Simulation summary

Formula  Symmetry  Functional  Remark  Result
Co13Cu2  P-1  r²SCAN  -  largest atomic moment 2.07 μB; magnetisation 1.75 T; size of the spin polarisation at Fermi level 68 %; lead of parallel spins over the best other order 76 meV per magnetic atom
Sc23TcSe24S24  P1  r²SCAN  the magnetic order is undecided  largest atomic moment 1.43 μB; magnetisation 0.02 T; lead of parallel spins over the best other order 0.0 meV per magnetic atom